DFT results

PET-MAD-S 1.6 (machine-learned potential) run on In2Sn7(0001) surface in P-31m, trigonal, 8.6 Å film finished: surface energy = 0.3 J/m²